Computed values

formula, space group, system, functional, remark, result
SiO₂ on the {0001} faces of 4H-SiC, -, Si atom (bonded to 4 O at 1.58 to 1.89 Å; 3.2 Å from the defect's centre; 2.3 Å into the amorphous SiO2 from the interface at the C face (000-1) of 4H-SiC) at an O vacancy (charge +2; 3.8 Å into the amorphous SiO2 from the interface at the C face (000-1) of 4H-SiC) in a stack, r²SCAN ΔSCF on HSE06 geometries, atoms' shifts narrowly missed their lab check; one small model of the interface; atoms move off their sites; the frozen core made Si's shifts 12% too large in test molecules; includes this model's interface dipole, Si 2p core-level shift relative to the mean binding energy inside defect-free 4H-SiC 4.23 eV
"isolated Ru adatom on free-standing 1H-phase monolayer MoS₂ with one S vacancy in the top surface, strained biaxially by +2% (tensile)", -, -, r²SCAN+rVV10, "not checked against measurements; from below, a trap on the path costs more to leave; assumes that the spin changes freely", "through-sheet diffusion barrier from above, starting at the landing site 3.23 eV; out-of-plane diffusion barrier across the sheet from the bottom side, from the landing site 1.28 eV"
surface reaction CH₂C(C)NCHC* + O* ⟶ CHC(C)NCHC* + OH* on the Ni(111) slab, -, -, RPBE//rev-vdW-DF2, not checked against measurements, reaction energy with each species adsorbed separately 0.35 eV
gas-phase dissociative ionization e⁻ + MeCpH → MeCp⁺ + H + 2 e⁻, -, parent molecule: 1-methylcyclopentadiene, PBE0-D3(BJ)//ωB97X-D3(BJ), a ground state's spin is unsure, "E_th (thermochemical, 0 K) 11.16 eV"
amorphous Si3N4 with 4.3 NH2 and 4.3 NH per nm², -, "reaction RuO4 → RuO4* (in which the surface's Si-N bond parts) at a full inhibitor layer of octylphosphonic acid (bound by OctPO3H2 + NH2* → PC8H18O3* + NH3; 4.3 per nm²), 1.16 nm² cell", optB88-vdW//r²SCAN+rVV10, "not checked against measurements; from a constrained structure, not a true saddle; its edge-sharing tetrahedra may be unusually reactive; one patch of a glass that a learned potential made; the slab has a lower form", "ΔE‡ relative to the separated reactants 5.01 eV; activation barrier from the adsorbed state 5.49 eV; ΔE_TS, inhibited minus uninhibited surface, each at its best site 4.82 eV"
"V–Cs pair (neutral atoms, isolated)", -, "lowest electronic state found, relative to the separated-atom limit", scalar-relativistic r²SCAN, not checked against measurements; r2SCAN's free V atom has a configuration that isn't the lowest in CCSD(T), pair potential V(r) at r = 1.6 Å 16.43 eV; pair potential V(r) at r = 1.8 Å 7.303 eV; pair potential V(r) at r = 2 Å 3.020 eV; pair potential V(r) at r = 2.2 Å 0.935 eV; pair potential V(r) at r = 2.4 Å 0.044 eV; pair potential V(r) at r = 2.6 Å -0.306 eV
Ta_5/graphene, -, unreacted on the surface, r²SCAN+rVV10, this method missed its lab check, energy of the heaped or upright form less the flat-lying form -2.35 eV
amorphous 5:1:6 indium-gallium-zinc oxide, -, "O atom (bonded to 1 In, 1 Ga and 1 Zn; 2.50 Å from the defect) at an O vacancy holding one H (charge -1; as H on metal; the missing O was bonded to 1 In, 1 Ga and 1 Zn; nearest metals Ga at 1.6 Å, In at 2.2 Å, Zn at 2.9 Å, In at 3.3 Å and In at 3.5 Å)", LAK on r²SCAN geometries, "such values missed their lab check; a learned potential made the glass; it may ionize in a larger cell; metals trap two of the electrons, and in HSE06 such forms are almost never as stable as charge +1", ¹⁷O quadrupolar coupling constant C_Q 4.58 MHz
short-circuited WN(0001)/Al₀.₆₇Sc₀.₃₃N(0001)/WN(0001) capacitor with a wurtzite film and N-terminated electrodes, -, "8 cation layers thick, ordered alloy with zigzag minority-cation chains, NiAs-type WN strained to match the film, abrupt interfaces, single domain", r²SCAN+rVV10, "this method missed its lab check; an electrode reconstructed; a band edge is near the Fermi level in r2SCAN+rVV10, so carriers may spill into the film; includes any change in the interface's bonding", "ferroelectric modulation of the electron barrier height (polarisation away from minus towards the electrode) -0.39 eV; electron barrier for polarization away from the electrode minus that for polarization toward it, with the difference scaled to a thick film -0.37 eV; effective screening length of the electrodes -0.016 Å"
α-cristobalite SiO2(101) with 4.9 F per nm², -, "etch step (*O)SiF3 + FNO(g) → *ONO + SiF4(g) (FNO breaking the last Si-O back bond; once the site has reacted with 2 HF), 1.63 nm² cell", rev-vdW-DF2//r²SCAN+rVV10, r2SCAN+rVV10 missed its lab check on barriers; a lower path may exist, activation energy from the adsorbed state 0.69 eV; saddle-point energy relative to the separated-reactant asymptote 0.22 eV; reverse activation energy relative to the adsorbed products 0.52 eV
zincite (zinc monoxide), -, interstitial As (Asᵢ), r2SCAN, -, arsenic Bader net charge at a total defect charge of +3 1.71 e; arsenic Bader net charge at a total defect charge of +1 0.71 e; arsenic Bader net charge at a total defect charge of 0 0.20 e
"homoepitaxial Mo adatom at a close-packed step of Mo(110), Co solute atoms sitting in every other site of the step edge", -, -, r²SCAN+rVV10, the added element's arrangement is assumed, "step attachment energy at the ascending step edge, relative to the terrace (negative if bound to the step) -0.613 eV"
gas-phase reaction AuCl(N2) → AuCl + N2, -, -, r²SCAN-D4//PBE0-D3(BJ), this method missed its lab check, enthalpy of bond dissociation at 298 K 137.6 kJ mol⁻¹
Mo₂C (molybdenum hemicarbide), Pbcn, "bound H–vacancy pair, with the vacancy on the C site,, H coordinated by 6 Mo", r²SCAN+rVV10 on rescaled r²SCAN geometries, not checked against measurements, "binding energy of interstitial hydrogen to the vacancy excluding ZPE (positive for attraction) 0.65 eV; energy released when the vacancy captures an interstitial H atom (positive if exothermic, with r²SCAN zero-point correction) 0.63 eV"
TiO₂ (rutile), -, "(110) film coherently strained by -2% in plane, Imma space group", PBEsol, not checked against measurements, strain energy relative to the unstrained cell 45.7 meV per formula unit; average in-plane stress σ_avg (> 0 for tension) -12.1 GPa
"Si-O scission by HF with H₃O⁺ (aqueous, HSQ cluster model SiH(OSiH₃)₂-OSiH₃)", -, "3 additional explicit water molecules, 1 M preassociated etchant, associative pathway", LC-ωPBE-D3(BJ)/SMD//B3LYP-D4, "this method missed its lab check; in ωB97M-V/SMD it lies below a neighboring minimum, so is no barrier from that side", free energy of the second transition state (Si–O bond breaking) relative to the isolated reactants at 25 °C 56.3 kJ mol⁻¹